Simulation summary

With HSE06 (VASP, on a learned potential's structure, mesh ang: 14), we obtain for a Σ5 (310) boundary in copper a grain boundary energy of 0.807 J/m².

Calculations on the Ir Σ19(331) GB with N_i at site 1 with r²SCAN (our DFT code, on a learned potential's structure) yield a specific resistance AR of 0.742 fΩ m².

Calculations on the phosphorus dopant replacing silicon at site 8 of atomic plane 5 (coordinated by 4 Si) at the interface between silicon and amorphous Ti0.50Si0.50, wide sample 1 with r²SCAN (our DFT code, unrelaxed, k points: 3) yield an energy change on segregation from the bulk of -0.19 eV and an electron barrier height shift of -0.364 eV.

With HSE06, we obtain for O hopping along Si⁰-Si³⁺-O at a Si(001)/SiO2 interface, model B (entry 41: Si-Si 2.36 Å, Si-O-Si 148°) with charge +1 an activation barrier E_a for the diffusion jump of 6.21 eV.